Calculated properties

compound & space group & system & functional & remark & result \\
\hline
beta-Si$_{3}$N$_{4}$ & - & substitutional Y impurity at the Si site, charge 0, spin 1/2, about Cs symmetry & r2SCAN on HSE06 geometries & - & net spin magnetization summed over all N sites 1.01 electrons; net spin magnetization summed over all Si sites 0.00 electrons; net spin magnetization summed over all Y sites -0.01 electrons \\
bcc Mo(110) with one adsorbed Si atom per cell & - & 112 Å² surface cell & DFT-r2SCAN & - & mean Mo-Si bond length between added atoms and substrate 2.60 Å \\
a 5-layer stack of WSe2 in AbA BcB CbC AcA CbC stacking & - & sites lettered from the bottom, anions in capitals & r2SCAN+rVV10 & not checked against measurements & difference in mean electrostatic potential at the atomic sites (layer 2 minus layer 1, counted from the bottom) -39.5 mV; interlayer charge transfer (electrons moving from layer 1 up to layer 2) 1.34 ×10¹² cm⁻²; difference in mean electrostatic potential at the atomic sites (layer 3 minus layer 2, counted from the bottom) 0.2 mV; interlayer charge transfer (electrons moving from layer 2 up to layer 3) 0.00 ×10¹² cm⁻²; difference in mean electrostatic potential at the atomic sites (layer 4 minus layer 3, counted from the bottom) 46.9 mV; interlayer charge transfer (electrons moving from layer 3 up to layer 4) -1.46 ×10¹² cm⁻² \\
otherwise hydrogen-terminated Si(001) 2x1 surface & - & reaction SnH4(g) → SnH3* + H* (dissociative adsorption) at the two atoms of one dimer (bare Si and bare Si), 2.36 nm² cell & r2SCAN+rVV10 & not checked against measurements & E$_{ads}$ before reaction (negative = bound) -0.55 eV; reaction energy with the separated reactants as the zero of energy, to the product -2.71 eV \\
the sixth transition state in the aqueous cleavage of the Si-N bond of Si(NH2)2(OH)-NHSiH3 (a cluster model of silicon nitride) by water (helped by acetic acid) & - & 3 further explicit waters, etchant at 1 mol/L, associative path; at this point: 2 H transfers & B3LYP-D4/C-PCM & - & Si(central)–N(leaving) bond length 1.892 Å; magnitude of the imaginary vibrational frequency 1108 cm⁻¹ \\
gaseous RuMe4⁻ & - & doublet, anion of: tetramethylruthenium & ωB97X-D3(BJ) & - & zero point energy (ZPE) 3.776 eV \\
CsCl-type IrAl(110) / 4 atomic planes of bcc Ta(110) / CsCl-type IrAl(110) junction & - & listed from the bottom up, matched at 4:6:4 surface cells, strained by up to 3.1%, each crystal's close-packed rows turned from the last one's by 16° then 16° & LAK + Landauer transport & the same calculation in r2SCAN missed its lab check on sharp joins of pure metals; an idealized interface & RA 17.4 fΩ m²; mean electron reflectivity 83.6 %; Landauer conductance divided by cross-sectional area 0.04815 ×10¹⁵ S/m² \\
Ca and Ge co-doped wurtzite AlN (25% and 25% of cation sites, respectively) & - & stress-free, one quasi-random Al24Ca12Ge12N48 cell, single domain & r2SCAN+rVV10 & - & clamped-ion piezoelectric constant e33 -0.52 C m⁻²; ionic contribution to the piezoelectric coefficient e33 1.88 C m⁻²; clamped-ion component C33 of the elastic tensor 375 GPa \\
GaInZnO$_{4}$ & R3m, rhombohedral & substitutional Al impurity at the Ga site, ordered model, neutral, 1e20 defects/cm³, averaged over directions & HSE06 (partly with r2SCAN force constants) + T-matrix and Boltzmann transport & the same calculation in r2SCAN missed its lab check; the real, disordered material conducts heat much less well & k$_{L}$ (T = 200 K) 42.8 W/m·K; k$_{L}$ (T = 400 K) 17.4 W/m·K; k$_{L}$ (T = 600 K) 10.9 W/m·K \\
SnCdNa$_{2}$ & P6$_{3}$/mmc, hexagonal & r2SCAN structure & LAK + Boltzmann transport with a constant relaxation time & the same calculation in r2SCAN missed its lab check on Hall coefficients for a constant mean free path; its Fermi surface is small, so slight doping could change this greatly; so anisotropic that a polycrystal's value can lie far from the mean & ordinary Hall coefficient for B ∥ a and ω$_{cτ}$ ≪ 1 at 295 K (R$_{H}$ < 0 for electrons) -592 ×10⁻¹⁰ m³/C; R$_{H}$ (ordinary, B → 0, B ∥ c, T = 295 K, negative if electron-like) 633 ×10⁻¹⁰ m³/C; direction-averaged ordinary low-field Hall coefficient R$_{H}$ at 295 K (negative for electrons) -184 ×10⁻¹⁰ m³/C \\
gaseous Al(CH3CH(CH3)O)Cl2 & - & 10 Pa in 100 Pa of N2 & unimolecular rate theory on CCSD(T)//PBE0-D3(BJ) & the same calculation in ωB97M-V missed its lab check on main-group rates & log10(k$_{tot}$/s⁻¹) for one-step unimolecular decomposition at 100 °C -6.2; log10(k$_{tot}$/s⁻¹) for one-step unimolecular decomposition at 200 °C -1.3; log10(k$_{tot}$/s⁻¹) for one-step unimolecular decomposition at 300 °C 1.3; log10(k$_{tot}$/s⁻¹) for one-step unimolecular decomposition at 400 °C 3.1; onset temperature of one-step unimolecular decomposition, criterion k$_{tot}$ = 0.01 s⁻¹ 180 °C \\
HfZrO4 & Pc & vacancy of O, polar orthorhombic phase, Hf and Zr in alternate (001) planes, charge -1, spin 1/2, on the O site with 2 Hf and 2 Zr at a mean 2.19 Å, about C1 symmetry, nucleus: Zr with 6 O at 2.10 to 2.26 Å, 3.33 Å from the atom with the most spin & r2SCAN on HSE06 geometries & - & site spin magnetisation (Voronoi-cell integration) 0.197 electrons \\
reaction RuCl4* + Si* → RuCl3* + SiCl* on Ru/Si-terminated CsCl-type RuSi(110) & - & - & rev-vdW-DF2 & this method puts whole depositions too far uphill & ΔE$_{rxn}$ (species adsorbed separately) -0.69 eV \\
reaction Ti(CH3)(Cp)* → Ti(Cp)* + CH3* on N/Ti-terminated TiN(100) & - & - & optB88-vdW//rev-vdW-DF2 & the same calculation in rev-vdW-DF2 missed its lab check; the saddle has no imaginary mode on a rigid slab & intrinsic activation energy of the surface step, from the adsorbed reactant 1.19 eV \\
GeF$_{4}$/α-cristobalite SiO$_{2}$(101), single-silanol density 4.9 nm⁻² & - & coverage 0.61 per nm², intact & r2SCAN+rVV10 & at best metastable, as a reacted form is lower in r2SCAN+rVV10 & Bader net charge on the adsorbed molecule or its fragments -0.09 e; vacuum-level change caused by the adsorbate 0.47 eV \\
amorphous In-Ga-Zn oxide (In:Ga:Zn = 10:1:1) & - & In atom (bonded to 5 O; 2.26 Å from the defect) at an O vacancy (charge +2; the missing O was bonded to 3 In; nearest metals In at 1.7 Å, In at 2.3 Å, In at 2.4 Å, In at 3.1 Å and In at 3.3 Å) & DFT-r2SCAN & such values missed their lab check, which had only other elements; a learned potential made the glass; includes a lasting rearrangement of the glass & QCC C_Q for In-115 235 MHz; asymmetry parameter of the nuclear quadrupole interaction 0.48 \\
Hf$_{0.5}$Zr$_{0.5}$O$_{2}$:Sn (Pca2₁, Sn on 18.8% of cation sites) & - & stress-free, one quasi-random Hf13Zr13Sn6O64 cell & DFT-PBEsol & not checked against measurements & orientationally averaged ε$_{∞}$ 5.29 \\
HCl-treated ZnO(10$\bar{1}$0) (wurtzite, bare before treatment, 3.0 molecules adsorbed per nm²) & - & reaction HCl(g) → HCl(surface, split or whole), 1.34 nm² cell & RPBE//r2SCAN+rVV10 & not checked against measurements & ΔE$_{r}$ averaged over coverage from 0 to this value -1.72 eV; average ΔE of reaction over the coverage range from 1.5 per nm² to the present coverage -1.66 eV \\
gaseous SOCl2 & - & name: thionyl chloride & binary-encounter-Bethe (BEB) theory on Hartree-Fock orbitals with an ωB97M-V threshold & not checked against measurements & total electron ionization cross section at 12 eV 0.0853 Å²; total electron ionization cross section at 15 eV 0.791 Å²; total electron ionization cross section at 20 eV 2.83 Å²; total electron ionization cross section at 30 eV 6.04 Å²; total electron ionization cross section at 50 eV 8.92 Å²; total electron ionization cross section at 70 eV 9.68 Å² \\
cubic Y$_{2}$O$_{3}$ & Ia$\bar{3}$, cubic & Cu interstitial & DFT-HSE06 & a lower state may be missing; the carriers may be the host's own; a charge may not be stable; a further charge may be stable; this method missed its lab check & q$_{max}$ (stable charge states) 3 e \\
In-Ga-Zn oxide (amorphous, 2:1:3 metal atomic ratio) & - & O atom (bonded to 2 In and 1 Ga at 1.79 to 2.20 Å), defect-free, quenched sample 2 & HSE06 on r2SCAN geometries & such values missed their lab check; a learned potential made the glass & ¹⁷O C_Q 5.17 MHz \\
Al(NMe2)3 adsorbed on a free monolayer of MoS2 & - & coverage 0.72 per nm², intact & HSE06-D3//r2SCAN+rVV10 & not checked against measurements; counts from the monomer, though the vapour can be largely dimers & adsorbate binding energy E$_{b}$ (more negative = stronger binding) -1.06 eV \\
[Ge(HO$_{2}$)$_{2}$(OH)$_{4}$]²⁻(aq) & - & octahedral, singlet, ligand bound by 2 O, protonated at O ×2; ligand, in any protonation state: peroxide & B3LYP-D4/C-PCM with no outer waters & - & maximum harmonic frequency ω$_{max}$ 3810 cm⁻¹ \\
amorphous Ga-Zn oxide (Ga:Zn = 5:1) & - & Ga atom (neighbours O at 1.89, 1.89 and 1.91 Å; H at 1.84 Å; nearest metal Ga at 2.63 Å; 1.7 Å from the defect) at an O vacancy holding one H (charge 0; as H on metal; the missing O was bonded to 3 Ga; nearest metals Ga at 1.7 Å, Ga at 1.9 Å, Ga at 2.1 Å, Ga at 3.4 Å and Ga at 3.5 Å) & HSE06 on r2SCAN geometries & a learned potential made the glass; it may ionize in a larger cell; this form is never the stable one in HSE06 & local s spin magnetization inside the PAW sphere 0.046 electrons; p-orbital spin population in the atom's PAW sphere 0.044 electrons; spin-up minus spin-down d occupation in the atom's PAW sphere 0.011 electrons \\
Si(SiH$_{3}$)(SnH$_{3}$)(OH)-SiH$_{3}$/HF$_{2}$⁻ etch reaction (SiGeSn cluster model, Si-Si bond breaking, aqueous) & - & 3 further explicit waters, etchant at 1 mol/L, associative path & ωB97M-V/C-PCM//B3LYP-D4 & this method missed its lab check; B3LYP-D4 and ωB97M-V disagree, so the saddle may be misplaced & activation free energy at 25 °C (largest rise from the reactants or any earlier minimum) 96.6 kJ/mol; log10 k (Eyring, per bond, k in s⁻¹, 25 °C, 1 M etchant) -4.1 \\
RuAl (CsCl prototype), Σ3 (112)[1$\bar{1}$0] symmetric tilt grain boundary, Zn on Al site & - & substituting for Al 1.4 Å from the boundary plane, one solute atom per 0.87 nm² & DFT-r2SCAN & not checked against measurements; the host has moments that may be an artifact & segregation energy relative to a substitutional site in bulk RuAl (negative = favorable segregation) -0.29 eV \\
one Fe atom on free-standing monolayer 1H-TaS2 with two S vacancies, one in each face and as close as they can be & - & - & RPBE on rev-vdW-DF2 geometries & the same calculation in r2SCAN+rVV10 missed its lab check & E$_{ads}$ at the most favorable site, referenced to the isolated atom, positive for binding 3.87 eV; E$_{TS}$ (through-sheet penetration, free atom = 0) -2.03 eV; ΔE$_{min}$ (ref. adatom on pristine sheet) -0.32 eV; transition-state energy for passing through the sheet, relative to an adatom on the pristine sheet 1.52 eV \\
two-atom system of uncharged Cl and Mo in free space & - & lowest electronic state found, spin-unrestricted & scalar-relativistic r2SCAN & - & number of excess majority-spin electrons at a distance of 1.2 Å 1; number of excess majority-spin electrons at a distance of 1.3 Å 1; number of excess majority-spin electrons at a distance of 1.4 Å 5; number of excess majority-spin electrons at a distance of 1.5 Å 5; number of excess majority-spin electrons at a distance of 1.6 Å 5; number of excess majority-spin electrons at a distance of 1.8 Å 5 \\
wurtzite GaN with Ca on 16.7% of the cation sites and Zr on 16.7% of the cation sites & - & stress-free, one quasi-random Ga32Ca8Zr8N48 cell & DFT-HSE06 & not checked against measurements & basal-plane static dielectric constant at fixed strain 11.13; static dielectric constant parallel to c at constant strain, ε$_{∥}$^S 14.45 \\
CH$_{3}$C(CH$_{2}$)$_{2}$NH$_{2}$* decomposition to CH$_{3}$C(CH)(CH$_{2}$)NH$_{2}$* + H* over Mo/N-terminated β-Mo$_{2}$N(001) & - & - & harmonic transition-state theory on RPBE//rev-vdW-DF2 & - & log₁₀ of the forward rate constant k$_{f}$ (s⁻¹) at 200 °C 6.5; log₁₀ of the forward rate constant k$_{f}$ (s⁻¹) at 300 °C 7.7; log₁₀ of the forward rate constant k$_{f}$ (s⁻¹) at 400 °C 8.5; log₁₀(k_−1/s⁻¹), reverse step, per site with θ = 1 for each reacting adsorbate, T = 300 °C 7.3 \\
N$_{2}$H$_{4}$ on W(110) with one threefold-hollow O per two surface W atoms in a (2×1) arrangement & - & coverage 0.88 per nm², intact & r2SCAN+rVV10 & not checked against measurements & adsorbate binding energy E$_{b}$ (more negative = stronger binding) -1.68 eV \\
ZnSe & F$\bar{4}$3m, cubic & shifted antiphase boundary (APB) on the (110) plane, after sliding sideways from the ideal structure & PBEsol on r2SCAN geometries & not checked against measurements & planar fault energy 438 mJ/m² \\